Computed values

- oxygen vacancy near the a-SiO2/β-Ga2O3(010) interface, 5.8 Å into the amorphous SiO2 from interface 1, at a site bonded to 2 Si: r²SCAN (remark: one site in one model; a metastable level in HSE06; includes a wider rearrangement of the stack; not converged with the cell's size; the same calculation in HSE06 missed its lab check) ε(+2/+1) above the β-Ga2O3 valence band maximum 2.30 eV
- gaseous GeMe(OH), name: hydroxo(methyl)germanium: binary-encounter-Bethe (BEB) theory on G0W0 levels//ωB97X-D3(BJ) (remark: not checked against measurements) total electron-impact ionization cross section at 10 eV 0.238 Å², total electron-impact ionization cross section at 12 eV 0.655 Å², total electron-impact ionization cross section at 15 eV 1.68 Å², total electron-impact ionization cross section at 20 eV 3.75 Å², total electron-impact ionization cross section at 30 eV 6.53 Å², total electron-impact ionization cross section at 50 eV 8.65 Å²
- a shorted capacitor of wurtzite Al0.67Sc0.33N (0001) between Pt(111) electrodes, 8 cation planes thick, ordered alloy with zigzag chains of the rarer cation, fcc Pt strained to fit the film, abrupt single-domain model, with Ti in place of the metal of the electrode's first plane at its top interface, polarized toward the top interface: TASK on r2SCAN+rVV10 geometries (remark: not checked against measurements; an electrode reconstructed) ΔΦBn at the top interface vs. the unmodified interface -1.51 eV
- α-cristobalite SiO2(101) with 4.9 single silanols per nm², band of the antisymmetric deformation of CH3 bonded to N (mixed with the umbrella of CH3 bonded to N; 12 modes per cell) at the reacting site after the step La-O-H* + Hf(NMe2)4 → La-O-Hf(NMe2)3* + HNMe2 (earlier: LaCp3 binds at O-H and loses Cp as CpH, then H2O replaces the grafted group's Cp with OH, releasing CpH (twice)), 1.6 nm² cell: PBEsol (remark: not checked against measurements; another conformer than in r2SCAN+rVV10; other bonds also changed, which the equation doesn't show; the product may have lower forms) infrared band strength per cell for out-of-plane polarisation 25 km/mol
- gaseous FeI2, name: iron diiodide: binary-encounter-Bethe (BEB) theory on G0W0 levels//ωB97X-D3(BJ) (remark: not checked against measurements) total electron-impact ionization cross section at 70 eV 14.2 Å², total electron-impact ionization cross section at 100 eV 13.2 Å², total electron-impact ionization cross section at 200 eV 10.1 Å², total electron-impact ionization cross section at 500 eV 5.85 Å², total electron-impact ionization cross section at 1000 eV 3.56 Å²
- 4H-SiC, defect pair of a P atom occupying a C lattice site and the C vacancy, on the hexagonal site of C and the quasi-cubic site of C, net spin 1 μB at charge +2 and 0 μB at charge +1, in a metastable form at charge +2: HISS + one-dimensional multiphonon theory with HSE06 coupling (remark: such values missed their lab check badly, and real capture can be far faster) direct multiphonon hole capture cross-section at room temperature, charge state +1 3.5e-18 cm²
- gaseous OAc, name: the neutral radical of the acetato ligand: binary-encounter-Bethe (BEB) theory on G0W0 levels//ωB97X-D3(BJ) (remark: not checked against measurements) total electron-impact ionization cross section at 12 eV 0.0232 Å², total electron-impact ionization cross section at 15 eV 0.383 Å², total electron-impact ionization cross section at 20 eV 1.70 Å², total electron-impact ionization cross section at 30 eV 4.12 Å², total electron-impact ionization cross section at 50 eV 6.51 Å², total electron-impact ionization cross section at 70 eV 7.30 Å²
- a-InGaZnO (In:Ga:Zn = 1:1:2), O atom (bonded to 1 In, 2 Ga and 1 Zn at 1.86 to 2.33 Å), defect-free, quenched sample 7: r2SCAN with semicore states (remark: such values missed their lab check; a learned potential made the glass) ¹⁷O C_Q 3.14 MHz
- MgO (Fm-3m), cleavage on the (111) plane, cut between atomic planes 1.21 Å apart, with O outermost on one side and Mg on the other: r²SCAN (remark: not checked against measurements; may depend on the slab's thickness) work of cleavage into two relaxed (1×1) surfaces 11.73 J/m2, unrelaxed work of separation (both surfaces combined) 12.51 J/m2, rigid separation energy per cut bond 1.98 eV
- O-site N with added H close to the a-HfO2/a-In2O3 interface, 0.6 Å into the amorphous In2O3 from interface 1: r²SCAN (remark: one site in one model; a metastable level in HSE06; the glass itself may hold the carrier; the passivant doesn't stay bonded at the defect; includes a wider rearrangement of the stack; its depth differs with its charge; the same calculation in HSE06 missed its lab check) (+2/+1) charge transition level above the VBM of amorphous In2O3 0.90 eV
- the aqueous half-reaction [WO2F3(OH)]²⁻ + H⁺ + e⁻ ⇌ [WOF3(OH)2]²⁻: LC-ωPBE-D3(BJ)/SMD//B3LYP-D4 with no outer waters (remark: the same calculation in ωB97M-V/SMD missed its lab check; the method's mean absolute error on like measurements is 0.44 V) E⁰ vs. standard hydrogen electrode -0.40 V
- the transition state of the gas-phase protolysis SiHCl2NH2 + NH3 → SiCl2(NH2)2 + H2, singlet path: ωB97X-D3(BJ) distance between the Si and H atoms of the bond being broken 1.81 Å, Mayer bond order (MBO) of the Si–H bond being broken 0.50, distance between the H and N atoms of the bond being broken 1.26 Å, Mayer bond order (MBO) of the H–N bond being broken 0.42, length of the forming Si–N bond 1.84 Å, MBO of the forming Si–N bond 0.83
- diamond cubic Si, defect pair of Bi on a lattice site and N in an interstitial position, charge +1, spin 1/2, about Cs symmetry, nucleus: N with 3 Si at 1.73 to 1.76 Å, part of the defect, 1.73 Å from the atom with the most spin: PBEsol on HSE06 geometries (remark: sensitive to the k-mesh; rough, as it's sensitive to the k-mesh) isotropic ¹⁴N hfcc 5.28 MHz, ¹⁴N anisotropic hyperfine constant b (A∥ = a + 2b) 0.71 MHz
- C (Fd-3m, #227), defect pair of Al on a lattice site and O on a lattice site, charge -2, spin 1/2, about C1 symmetry, nucleus: C with 4 C at 1.53 to 1.55 Å, 2.31 Å from the atom with the most spin: DD-PBE0 on HSE06 geometries ¹³C Fermi contact term a 56.7 MHz, axial component b of the carbon-13 hyperfine tensor (A∥ = a + 2b) 4.73 MHz, integrated spin magnetization in the atom's Voronoi volume 0.045 electrons
- H-saturated Ge(100)-(2×1) dimer surface, one H per dimer atom, reaction Ge-H* + SiH2(NEt2)2 → Ge-NEt2* + SiH3(NEt2) (ligand's swap with surface hydrogen), 1.28 nm² cell: RPBE//r2SCAN+rVV10 (remark: not checked against measurements) E_ads of the unreacted molecule (negative = bound) 0.50 eV, reaction energy ΔE, separated reactants → separated products 1.05 eV, reaction energy to the adsorbed product state, referenced to the separated reactants, before desorption 1.40 eV, desorption energy of the gaseous product -0.36 eV
- P42/mnm SnO2 containing 5.7×10²⁰ Pb atoms/cm³ in place of 2.08% of the Sn atoms, periodic array of neutral dopants, at the undoped r2SCAN lattice, site symmetry mmm: r²SCAN (remark: not checked against measurements) average first-shell distance around lead 2.140 Å, minimum nearest-neighbor bond length d_min of Pb 2.123 Å, max. Pb NN distance 2.149 Å, off-site displacement of the lead atom 0.00 Å, average nearest-neighbor distance of the replaced atom in the undoped crystal 2.064 Å
- [VO(OH)3](aq) + C6H8O7(aq) = [VO(C6H6O7)(OH)(H2O)](aq) + H2O, ligand, in any protonation state: citrate: PBE0-D3(BJ)/SMD//B3LYP-D4 with 12 explicit outer waters (remark: not checked against measurements, and ωB97M-V/SMD's mean absolute error on binding constants is 2.5 log units) decimal logarithm of the equilibrium constant K at 25 °C 2.4
- bare amorphous HfO2, reacted H2O (split into OH (on Hf) and H (on O)), coverage 0.84 per nm²: r2SCAN on r2SCAN+rVV10 geometries (remark: one small patch, and a learned potential made the glass; other products may be lower) adsorbate-induced vacuum level shift relative to the adsorbate-free surface -0.25 eV
- Si0.5Ge0.5(100) (2×1) reconstruction with one F on each atom of the dimers, etch step (*Ge)(*Si)(*SiF)GeF + F(g) → (*Ge)(*Si)GeF2 + *SiF• (F• breaking the Ge-Si dimer bond, from the Ge side), at a site where one Ge atom starts bonded to F at 1.74, Si at 2.40, Si at 2.47, Ge at 2.44 Å, 1.22 nm² cell: rev-vdW-DF2//r2SCAN+rVV10 (remark: r2SCAN+rVV10 missed its lab check on barriers; a barrierless path may exist; a lower path may exist; any barrier to the etchant's arrival is left out; its electronic state is in doubt; one random arrangement of the alloy; semilocal DFT tends to lower or remove radicals' barriers; the saddle covers only a later part of the step) forward activation energy, relative to the initial state (IS) 0.31 eV, TS energy relative to separated reactants -3.07 eV
- HfSe2-supported HfSSe layer (S-Hf-Se bottom to top) in the registry halfway between AbC AcB and AbC BaC, sites lettered from the bottom, anions in capitals, strained to a common lattice: optB86b-vdW (remark: not checked against measurements) electrostatic potential jump from the vacuum below to the vacuum above -18.7 mV
- reaction Si(SiH3)(OH)2-SiH3 + F⁻ (Si-Si cleavage, aqueous, Si cluster model), 6 further explicit waters, etchant at 1 mol/L, associative path: PBE0-D3(BJ)/SMD//B3LYP-D4 (remark: this method missed its lab check) Gibbs free energy barrier at 25 °C (largest rise from the reactants or any preceding minimum) 41.2 kJ/mol, log10 k (Eyring, per bond, k in s⁻¹, 25 °C, 1 M etchant) 5.6
- the aqueous cleavage of the Si-F bond of Si(SiH3)3-F (a cluster model of silicon after a halogen's etch) by water, 1 further explicit water, in pure water, direct path with no adduct: ωB97M-V/C-PCM//B3LYP-D4 (remark: this method missed its lab check) ΔGRC relative to isolated reactants (T = 25 °C) 15.2 kJ/mol, G_rel of the TS (Si–O formation + Si–F scission + 2 H transfers, 25 °C, zero at isolated reactants) 104.0 kJ/mol, ΔG of the product complex vs. separated reactants (25 °C) 29.0 kJ/mol
- gaseous SeH(NEt2), name: (diethylamido)hydridoselenium: ωB97M-V without VV10//ωB97X-D3(BJ) total dipole moment 1.30 D
- the reaction SiH3CH3* → SiH2CH3* + H* on Si-terminated NbSi2(10-12) precovered with 13.7 Si per nm², 1.53 nm² cell: optB88-vdW//rev-vdW-DF2 (remark: the same calculation in rev-vdW-DF2 missed its lab check on clean surfaces' barriers; the layer has a lower arrangement that the search missed) activation energy from the adsorbed reactant 0.77 eV, ETS − E(separately adsorbed products) 1.66 eV, apparent activation energy relative to the gas-phase reactant 0.31 eV